Calculated properties

Compound & Case & Method & Remark & Result \\
\hline
the aqueous equilibrium C10H17N2O8⁺ ⇌ C10H16N2O8 + H⁺ & ligand, in any protonation state: ethylenediaminetetraacetate & r2SCAN-D4/SMD//B3LYP-D4 with no outer waters and a literature proton hydration energy & the same calculation in ωB97M-V/SMD missed its lab check; the method's mean absolute error on like measurements is 3.4 log units & pKa at 25 °C 1.1 \\
methylated amorphous SiO$_2$ as a model for SiOCH, with 2.8 Si–CH$_3$ nm⁻² and 1.4 OH nm⁻² & reaction [CO2]H* + RuO4 → [CO2]ORuO2(OH)* at a full inhibitor layer of HCOOH (bound by HCOOH + OH* → CHO2* + H2O; 1.4 per nm²), at a gas pressure of 10 Pa, in a 1.45 nm² simulation cell & transition-state theory on HSE06-D3(BJ)//r2SCAN+rVV10 & not checked against measurements; one patch of a glass that a learned potential made; the slab may have a lower form; with estimated vibrations & Arrhenius activation energy of the reaction from the adsorbed state (250 °C) 0.79 eV; log10 of the rate constant of the reaction from the adsorbed state in s⁻¹ (250 °C) 4.3; log10 of the reverse rate constant in s⁻¹ (250 °C) -15.2; log10 of the reaction probability per collision (250 °C) -6.4 \\
amorphous phase of Ir$_{80}$Al$_{20}$ & generated by the melt-quench method, ionic motion neglected & r2SCAN + Kubo-Greenwood on PBEsol geometries & this method missed its lab check on glasses; a learned potential made the glass & residual resistivity 122 μΩ cm \\
the reaction (CH3)3CNH2* → (CH3)3CNH* + H* on N/Ti-terminated TiN(100) & - & RPBE//rev-vdW-DF2 & - & activation barrier from the adsorbed reactant 1.14 eV; energy of the transition state relative to the gas-phase reactant 1.04 eV \\
clean Ru(0001) surface & reaction MoO2Cl2 → MoOCl2* + O* at a full inhibitor layer of 3-hexyne (bound by hexyne → C6H9* + ½ H2; 3.2 per nm²), at a gas pressure of 10 Pa, in a 1.57 nm² simulation cell & transition-state theory on r2SCAN+rVV10 & not checked against measurements; from a constrained structure, not a true saddle; the inhibitors move aside, over an unknown barrier; the product can fall back, so it assumes a further step that takes 1 s; the top may be a constrained point on the way into the layer; with estimated vibrations & log10 of the net rate per site in s⁻¹, ignoring competing reactions (250 °C) -5.4; log10 of the net rate per site in s⁻¹, ignoring competing reactions (400 °C) -7.2; log10 of the net rate per site in s⁻¹, ignoring competing reactions (550 °C) -8.3 \\
HfI$_4$ on a-Si$_3$N$_4$ with 4.3 NH$_2$ and 4.3 NH per nm² & coverage 0.86 per nm², reacted: split into HfI3 (on N) and I (on Si), 1 Hf-I bond opened & HSE06-D3//r2SCAN+rVV10 & not checked against measurements; one small patch, and a learned potential made the glass; the surface is metastable, as it has a lower form; other products may be lower & reactive adsorption energy from the gas (negative if exothermic) -2.78 eV \\
otherwise unpassivated Ge(001)-(2×1) & reaction Br* + H* → HBr(g) (recombinative desorption) at the two atoms of one dimer (Ge-Br and Ge-H), periodic surface cell, 2.56 nm² & r2SCAN+rVV10 & not checked against measurements & reaction energy (to the separated products) 2.11 eV \\
gas-phase dissociation ZnEt(tBu)⁻ → ZnEt + tBu⁻ & - & ωB97M-V//ωB97X-D3(BJ) & not checked against measurements; the ion is at best metastable & dissociation energy at 0 K 2.27 eV \\
an isolated pair of neutral F atoms & lowest electronic state found, head-on collision, by centre-of-mass energy & scalar-relativistic CCSD(T) & not checked against measurements; less sure, as one determinant describes the pair poorly & distance of closest approach (at 300 eV) 0.448 Å \\
a-In–Ga–Zn–O with cation ratio In:Ga:Zn = 1:1:2 & In atom (neighbours O at 2.09, 2.15, 2.18, 2.25 and 2.28 Å; nearest metal Zn at 2.80 Å; 2.13 Å from the defect) at an O vacancy (charge +1; the missing O was bonded to 1 In, 1 Ga and 2 Zn; nearest metals Ga at 1.9 Å, Zn at 1.9 Å, In at 2.1 Å, Zn at 2.4 Å and In at 3.3 Å) & LAK on r2SCAN geometries & a learned potential made the glass; it may ionize in a larger cell; this form is never the stable one in HSE06 & net s spin on the atom (in its PAW sphere) 0.004 electrons; net p spin on the atom (in its PAW sphere) 0.010 electrons; net d spin on the atom (in its PAW sphere) 0.007 electrons \\
gas-phase dissociative ionization e⁻ + GaMe(PH3) → GaMe + PH3⁺ + 2 e⁻ & - & ωB97M-V//ωB97X-D3(BJ) & not checked against measurements & thermochemical threshold energy at 0 K 9.94 eV \\
adatom of titanium on the Mn$_5$Si$_3$-type Ti$_5$Si$_3$(0001) surface terminated by both Si and Ti atoms & unreconstructed surface, lowest-energy termination & PBEsol & the same calculation in r2SCAN missed its lab check on pure metals' adatoms; uses lower magnetic states in which it wasn't relaxed & migration barrier 1.42 eV; activation energy of diffusion, formation plus migration (stoichiometric crystal at 300 °C) 1.58 eV \\